{"formula": "clean (0001) surface of cobalt", "case": "surface Co atom (bonded to 9 Co, and to 2 C and Mo of the adsorbate; 0.1 Å above the adsorbate-free surface's top heavy atom) beside reacted Mo(CO)6 (split into C5MoO5 (on Co) and CO (on Co)), surface coverage 1.19 nm⁻²", "xc": "r²SCAN ΔSCF on r²SCAN+rVV10 geometries", "remark": "its lab check passed, but had no case like this; other products may be lower; about the mean of a spin-split line", "Co 2p3/2 binding energy shift relative to the substrate peak [eV]": -0.09, "initial-state contribution to the Co 2p3/2 core-level shift relative to the substrate peak [eV]": -0.08, "Co 2p3/2 final-state shift vs. the substrate line [eV]": -0.01}
{"formula": "(111)-oriented CoSi2 with a bare surface ending in the atomic planes Si, Co, Si", "case": "surface Co atom (bonded to 7 Si, and to Si of the adsorbate; 0.4 Å below the adsorbate-free surface's top heavy atom) beside reacted SiH(NMe2)3 (split into C6H18N3Si (on Co and Si) and H (on Co)), surface coverage 0.91 nm⁻²", "xc": "RPBE ΔSCF on r²SCAN+rVV10 geometries", "remark": "its lab check passed, but had no case like this; other products may be lower", "Co 2p3/2 binding energy shift relative to the substrate peak [eV]": 0.30}